Calculated properties

We ran GGA-PBEsol on MgPb3S5Sn (space group I4mm, No. 107) and found that its electron effective mass is 0.23 electron masses. We ran GGA-PBE on lithium niobite (LiNbO2) (under 4.5 GPa pressure) and found that its electron effective mass is 1.70 electron masses. We ran GGA-PBE on Ga6AsN5 (space group P31m) (+0.8% biaxial strain in the (0001) plane) and found that its electron effective mass is 0.10 electron masses. When a free-standing 2D crystal of Pt2S2SeSnTe3 is calculated with r²SCAN, the electron effective mass is 1.06 electron masses. When PtS4Zr (space group P2/m, No. 10) (-1.5% strain applied along the [010] axis) is calculated with vdW-DF-C09, the electron effective mass is 0.41 electron masses. We ran GLLB-SC on a sheet of MgSnS2 (+4% uniaxial strain along a shortest lattice vector) and found that its electron effective mass is 0.53 electron masses. When Pb4SSe2Te (space group Pm, No. 6) is calculated with rev-vdW-DF2, the electron effective mass is 0.33 electron masses. We ran r²SCAN on KNaBeF4 (space group P63) and found that its electron effective mass is 0.66 electron masses. When Cs2AgGaCl6 (space group P-3m1) (+2.4% uniaxial strain along [0001], other dimensions held) is calculated with GGA-PBE, the electron effective mass is 0.73 electron masses. We ran PW91 on Na4SSe (space group Amm2, No. 38) (keeping the Ag4SSe lattice) and found that its electron effective mass is 0.33 electron masses. When Na3LiCl3I (space group R3m) is calculated with GGA-PBEsol, the electron effective mass is 0.38 electron masses. We ran revPBE+D3(BJ) on AlIn6P7 (space group R3m, No. 160) and found that its electron effective mass is 0.08 electron masses. When SnSi4C5 (space group P3m1) is calculated with GGA-PBE, the electron effective mass is 0.36 electron masses. We ran LAK on O3SrZr (space group Pm-3m, No. 221) (keeping the SrTiO3 lattice) and found that its electron effective mass is 0.46 electron masses. When MgO5Zn4 (space group I-4m2, No. 119) is calculated with DFT-LDA, the electron effective mass is 0.19 electron masses. When hexagonal LiO (+0.5% strain applied along the [11-20] axis) is calculated with GGA-PBE, the electron effective mass is 0.92 electron masses. When K5NaSe3 (space group P-62m, No. 189) is calculated with GGA-PBEsol, the electron effective mass is 0.25 electron masses. When Sc2GaAlN4 (space group Pmm2) is calculated with GGA-PBEsol, the electron effective mass is 0.80 electron masses. We ran GGA-PBEsol on SnSiO4 (space group P321) (on the lattice of GeSiO4) and found that its electron effective mass is 0.41 electron masses. We ran r²SCAN on elpasolite Cl6Cs2LiY (-1% strain applied along the [110] axis) and found that its electron effective mass is 1.39 electron masses. When TiOsTe (space group F-43m) is calculated with r²SCAN, the electron effective mass is 0.20 electron masses. When Ba2O6PbTi (space group Amm2, No. 38) is calculated with TPSS, the electron effective mass is 0.51 electron masses. When O6Pb2TiZr (space group Pmm2, No. 25) (ε_biax = -1.6% in the (001) plane) is calculated with WC (remark: doubtful), the electron effective mass is 1.00 electron masses. We ran PBE+D3(BJ) on HgPbS2 (space group R3m, No. 160) and found that its electron effective mass is 0.23 electron masses.